formula, space group, system, method, remark, result
one added water molecule (whole or as two hydroxyls) in amorphous InGaZnO4 (cooled at 3 K/ps), -, "at a site beside a void where it rests at charge 0 as two hydroxyls, with O bonded to Ga at 1.90 Å, In at 2.29 Å, and O bonded to Ga at 1.99 Å, Ga at 2.05 Å, Zn at 2.21 Å", r²SCAN, "a learned potential made the glass; not checked against measurements, and a related check on crystals missed; one site in one model", energy as two hydroxyls less that as the whole molecule -0.51 eV
brookite TiO2 with 4 Y for Ti and 2 O vacancies in 8 formula units, -, "most stable configuration found, cell and ions fully relaxed, P21/c symmetry", r2SCAN+rVV10, not checked against measurements; the brookite cell is probably only metastable; the brookite cell is partly reconstructed; the brookite cell's phonons weren't tested, shortest lattice constant 5.413 Å; middle lattice constant 5.590 Å; longest lattice constant 10.716 Å; volume per formula unit 39.79 Å³; largest displacement from an ideal site 1.24 Å
surface dissociation step CH₃C(CH₂)CH₃* + * → CH₃C(CH₂)CH₂* + H* on Al/Ni-terminated NiAl(110), -, -, harmonic transition-state theory on rev-vdW-DF2, this method missed its lab check on barriers, "log10 of the forward rate constant in s⁻¹ (200 °C) 3.7; log10 of the forward rate constant in s⁻¹ (300 °C) 5.1; log10 of the forward rate constant in s⁻¹ (400 °C) 6.1; log10 of the backward rate constant in s⁻¹ (300 °C, per site at unit coverages) 7.8; log10 of the reaction probability per collision from the gas (300 °C) -6.6"
dissociation of adsorbed SiCl₃CH₂CHCH₂ into adsorbed SiCl₂CH₂CHCH₂ and an adsorbed Cl atom on Ni-terminated δ-Ni₂Si(100) (axes b < a < c), -, -, r2SCAN+rVV10//rev-vdW-DF2, not checked against measurements, reaction energy (each species adsorbed separately) -1.32 eV
tetragonal perovskite PbTiO₃, -, Sb_Ti, HSE06, this method missed its lab check, highest stable charge 1 e; lowest stable charge -1 e
nitrided SiO₂ layer on (001)-oriented Si, -, O atom (bonded to 2 Si at 1.63 Å with an angle of 162°; 0.9 Å into the Si from the interface) in a stack, PBEsol ΔSCF on HSE06 geometries, atoms' shifts narrowly missed their lab check; one small model of the interface; includes this model's interface dipole, core-level O 1s binding-energy shift (relative to the mean line inside the amorphous SiO2) -1.17 eV; initial-state part of the O 1s shift (relative to the mean line inside the amorphous SiO2) 0.06 eV; final-state (screening) part of the O 1s shift (relative to the mean line inside the amorphous SiO2) -1.23 eV
pristine Ru(0001) slab, -, "band of the C-H stretch of CH3 bonded to Ru and Si (the 2nd highest in wavenumber of 3 such; one mode per cell) at the reacting site before the step Cl* + SiMe3* → SiMe3Cl (earlier: SiMe3Cl dissociates at its bond to Cl), cell area 1.0 nm²", r2SCAN+rVV10, not checked against measurements, "infrared intensity (per cell, field normal to the surface) 1.3 km/mol"
β-Si₃N₄(0001) with surface group densities of 6.0 nm⁻² for NH₂ and 6.0 nm⁻² for NH, -, "etch step (*N)HfF3 + H2O(g) → *NH + HfF3(OH)(g) (H2O breaking the last Hf-N back bond; once the site has reacted with 2 HF; Hf in place of the reacting Si atom; the site also has a dative bond to *NH2), 1.50 nm² surface cell", transition-state theory on RPBE//r2SCAN+rVV10, r2SCAN+rVV10 missed its lab check on barriers; the products lie above the transition state, "log10 of the rate of crossing the barrier in s⁻¹ (from the gas at 1 Torr, per free site, 25 °C) -11.2; log10 of the rate of crossing the barrier in s⁻¹ (from the gas at 1 Torr, per free site, 250 °C) -5.9; log10 of the rate of crossing the barrier in s⁻¹ (from the gas at 1 Torr, per free site, 600 °C) -3.0"
amorphous Al₂O₃ surface bearing 7.2 OH groups per nm², -, "reaction O-[C4H12NSi]* + Mo(NtBu)2(NMe2)2 → O-Mo(NtBu)2(NMe2)* + [C4H12NSi]NMe2 (Mo(NtBu)2(NMe2)2 = bis(tert-butylimido)bis(dimethylamido)molybdenum) at a full inhibitor layer of bis(dimethylamino)dimethylsilane (bound by SiMe2(NMe2)2 + H* → SiC4H12N* + C2H7N; 1.8 per nm²), less one molecule per cell,, 1.11 nm² supercell, gas pressure 10 Pa", transition-state theory on optB88-vdW//r2SCAN+rVV10, not checked against measurements; an unconfirmed saddle; crowded by its periodic images; one patch of a glass that a learned potential made; other bonds change too; the slab has a lower form; with estimated vibrations, "log10 of the net rate per site in s⁻¹, ignoring competing reactions (150 °C) -12.2; log10 of the net rate per site in s⁻¹, ignoring competing reactions (250 °C) -9.4; log10 of the net rate per site in s⁻¹, ignoring competing reactions (350 °C) -9.1"
ZrO₂, "Pca2₁, orthorhombic", Clᵢ, r²SCAN, the guest may have taken a host atom's site; this charge state isn't settled, Bader charge of the Cl atom (defect charge +2) -0.66 e
gaseous Mo(NtBu)F, -, name: (tert-butylimido)fluoromolybdenum, ωB97M-V//ωB97X-D3(BJ), -, Mo 5s share of the orbital emptied by vertical ionization 49 %; Mo 4d share of the orbital emptied by vertical ionization 38 %; N 2p share of the orbital emptied by vertical ionization 4 %; share of the orbital emptied by vertical ionization that lies outside the free atoms' occupied shells 5 %; root-mean-square radius of the orbital emptied by vertical ionization 1.7 Å
"C at the S site of monolayer GeS in its puckered, phosphorene-type phase (free-standing)", -, -, r2SCAN+rVV10, -, most stable charge with Fermi level in mid gap 0.00 e
monoclinic (P21/c) HfO2 with Ce on 12.5% of the cation sites, -, "stress-free, one quasi-random Hf28Ce4O64 cell", HSE06 on r2SCAN+rVV10 geometries, not checked against measurements, calculated band gap (counting any defect levels) 4.0 eV
one Ti atom on free-standing graphene with a divacancy whose 4 rim atoms are alternately substituted by N and O, -, -, rev-vdW-DF2 on r2SCAN+rVV10 geometries, the same calculation in r2SCAN+rVV10 missed its lab check, "binding energy (at its deepest site, against the free atom, positive if bound) 5.15 eV; energy relative to the free atom (at the transition state for passing through) -4.79 eV; energy relative to an adatom on the pristine sheet (at its deepest site) -3.39 eV; energy relative to an adatom on the pristine sheet (at the transition state for passing through) -3.02 eV"
gaseous GaCl3(CO), -, name: carbonyltrichlorogallium, ωB97M-V//ωB97X-D3(BJ), -, C 2p share of the extra electron's orbital in the relaxed anion 48 %; O 2p share of the extra electron's orbital in the relaxed anion 24 %; Cl 3p share of the extra electron's orbital in the relaxed anion 12 %; Ga 4s share of the extra electron's orbital in the relaxed anion 6 %; share of the extra electron's orbital in the relaxed anion that lies outside the free atoms' occupied shells 6 %; root-mean-square radius of the extra electron's orbital in the relaxed anion 1.8 Å
Cu on Sn's site in free-standing monolayer 1T-SnS2, -, -, r2SCAN+rVV10, the same atoms are lower as another defect; such values missed their lab check, transition level above valence band (+2/+1) -0.35 eV; transition level below conduction band (+2/+1) 2.31 eV; transition level relative to the vacuum level (+2/+1) -7.47 eV; transition level above valence band (+1/0) 0.40 eV; transition level below conduction band (+1/0) 1.55 eV; transition level relative to the vacuum level (+1/0) -6.71 eV
diamond cubic Si, "Fd3̄m, cubic", "Nᵢ, q = +1, defect density 1×10²⁰ cm⁻³, RTA at 300 K, without phonon-carrier scattering", r2SCAN + T-matrix and Boltzmann transport, "this method missed its lab check on dopants that give free carriers; rough, as an atom is too loosely held to be harmonic", phonon frequency (below which 50% of the heat is carried) 1.7 THz; phonon mean free path (below which 50% of the heat is carried) 470 nm
gas-phase dissociative ionization e⁻ + WF5(NHtBu) → WF5⁺ + NHtBu + 2 e⁻, -, -, B2GP-PLYP-D3(BJ)//ωB97X-D3(BJ), not checked against measurements, thermochemical threshold energy at 0 K 12.48 eV
HF₂⁻-mediated Si–O bond scission in the SiO₂ model cluster Si(OSiH₃)₂(OCH₃)-OSiH₃ in water, -, "3 additional explicit H₂O, etchant at 1 mol L⁻¹, associative reaction path", PBE0-D3(BJ)/SMD//B3LYP-D4, this method missed its lab check, "Gibbs energy of the reactant complex relative to the separated reactants (25 °C) 29.0 kJ/mol; Gibbs energy of the first transition state relative to the separated reactants (Si-F forms, 25 °C) 63.4 kJ/mol; Gibbs energy of the intermediate relative to the separated reactants (adduct, 25 °C) 38.4 kJ/mol; Gibbs energy of the second transition state relative to the separated reactants (Si-O breaks and H transfer, 25 °C) 69.9 kJ/mol; Gibbs energy of the product complex relative to the separated reactants (25 °C) 24.5 kJ/mol"
F⁻ + ZrFCl⁺ ion-pair channel of gas-phase ZrF₂Cl under electron impact, -, -, ωB97M-V//ωB97X-D3(BJ), not checked against measurements, thermochemical threshold energy at 0 K 10.72 eV
gas-phase electron-impact dissociative ionization CHClBrI + e⁻ → H⁺ + CClBrI + 2e⁻, -, -, ωB97M-V//ωB97X-D3(BJ), -, thermochemical threshold energy at 0 K 17.38 eV
"a 6-atom Pd cluster on bare θ-TaN(0001), ending in Ta", -, unreacted with the surface, PBEsol, "the same calculation in r2SCAN+rVV10 missed its lab check; a larger cell may hold a lower, longer shape", energy of the heaped or upright form less the flat-lying form 2.44 eV
"SiO₂(101) (α-cristobalite, single SiOH: 4.9 nm⁻²)", -, "surface O atom (bonded to Si, and to Sb of the adsorbate; 0.1 Å below the adsorbate-free surface's top heavy atom) beside reacted Sb(NMe2)3 (turned into C6H19N3Sb (with H from the slab, on O)), adsorbed at a surface density of 0.61 × 10¹⁴ per cm²", r2SCAN+rVV10, other products may be lower, bond length O-Si 1.58 Å; bond length O-Sb (to the adsorbate) 2.16 Å
beta-Ga₂O₃, -, "As_O, O site, CN = 4 (Ga), d_avg = 2.01 Å, M = 0 μB (q = +5), 1 μB (q = +4)", DD-r2SCAN, it has rearranged away from the named sites; the same atoms are lower as another defect; one charge is never the lowest (negative U); an unsure charge correction; from an extrapolated curve; such values missed their lab check, "relaxation energy (charge +4, from the geometry of charge +5) 1.86 eV; Huang Rhys factor (charge +4, from the geometry of charge +5) 55"
removal of a neutral OH fragment from Mo(OH)₃⁺ in vacuum to leave Mo(OH)₂⁺, -, -, ωB97M-V//ωB97X-D3(BJ), not checked against measurements; a ground state's spin is unsure, dissociation energy at 0 K 3.99 eV
hydrolysis of the Si–O bond of Si(OSiH₃)(CH₃)₂-OSiH₃ (a low-k organosilicate cluster model) in aqueous solution, -, "in neat water with 3 additional explicit waters, associative route", ωB97M-V/C-PCM//B3LYP-D4, this method missed its lab check, "Gibbs energy of the reactant complex relative to the separated reactants (25 °C) 33.8 kJ/mol; Gibbs energy of the first transition state relative to the separated reactants (Si-O forms, 25 °C) 128.5 kJ/mol; Gibbs energy of the first intermediate relative to the separated reactants (adduct, 25 °C) 120.3 kJ/mol; Gibbs energy of the second intermediate relative to the separated reactants (adduct, 25 °C) 138.1 kJ/mol; Gibbs energy of the product complex relative to the separated reactants (25 °C) 38.6 kJ/mol"
gaseous PCl2(OiPr), -, -, PBE0-D3(BJ), -, P-Cl distance (centre to ligand) 2.083 Å; P-O distance (centre to ligand) 1.584 Å; intrinsic atomic orbital charge on the central P 0.93 e; Bader charge on the central P 1.88 e
P21/c monoclinic phase of Hf₀.₅Zr₀.₅O₂ with Y dopants on 12.5% of cation sites and W co-dopants on 6.25%, -, "zero external stress, random alloy modelled by one Hf₁₃Zr₁₃Y₄W₂O₆₄ SQS", r2SCAN+rVV10, not checked against measurements, shortest edge of the pseudocubic cell 5.136 Å; middle edge of the pseudocubic cell 5.231 Å; longest edge of the pseudocubic cell 5.280 Å
gaseous IrOBr⁻, -, "doublet, anion of: bromooxoiridium", r2SCAN-D4//ωB97X-D3(BJ), a ground state's spin is unsure, electronic energy of the quartet relative to the doublet 0.06 eV
CH on S's site in free-standing monolayer 2H-WS2, -, -, HSE06, such values missed their lab check, transition level above valence band (0/-1) 0.58 eV; transition level below conduction band (0/-1) 1.78 eV; transition level relative to the vacuum level (0/-1) -5.54 eV
adlayer of IrCp on Ir(211), -, surface cell area 1.82 nm², rev-vdW-DF2, "a forced packing, past saturation", work function (4.9 per nm²) 4.05 eV; mean Bader charge per adsorbate (4.9 per nm²) -0.04 e
clean TiN(100), -, "surface Ti atom (bonded to 5 N, and to S of the adsorbate; 0.1 Å below the adsorbate-free surface's top heavy atom) beside intact adsorbed HexSH, adsorbed at a surface density of 0.86 × 10¹⁴ per cm²", RPBE ΔSCF on r2SCAN+rVV10 geometries, "its lab check passed, but had no case like this", core-level Ti 2p3/2 binding-energy shift (relative to the substrate's own line) 0.05 eV